DFT results

1. F⁻ formation from gaseous SnF4(NH3) by electron-induced ion-pair dissociation, leaving SnF3(NH3)⁺: B2GP-PLYP-D3(BJ)//ωB97X-D3(BJ) (remark: not checked against measurements) thermochemical threshold energy at 0 K 9.16 eV
2. gas-phase DEA reaction RuO2F2 + e⁻ → RuO2F⁻ + F: CCSD(T)//ωB97X-D3(BJ) (remark: not checked against measurements; some of this molecule's thresholds have a large triples correction) thermochemical threshold energy at 0 K 0.00 eV
3. O-atom loss on electron ionization of gaseous HfO2 (products: HfO⁺ + O + 2 e⁻): B2GP-PLYP-D3(BJ)//ωB97X-D3(BJ) (remark: not checked against measurements) thermochemical threshold energy at 0 K 13.21 eV
4. the gas-phase dissociative ionization e⁻ + SeO2Cl2 → SeOCl2 + O⁺ + 2 e⁻: r2SCAN-D4//ωB97X-D3(BJ) (remark: not checked against measurements) thermochemical threshold energy at 0 K 15.99 eV